* Pb2CdSe3 (space group Immm, orthorhombic): PBEsol Debye temperature from elastic constants 198.4 K